Simulation summary

CCSD(T)//ωB97X-D3(BJ) gives the gas-phase electron-impact dissociative ionization e + Se(CF3)Cl → Se(CF3)⁺ + Cl + 2e (remark: not checked against measurements) a 0 K thermochemical threshold energy of 12.50 eV.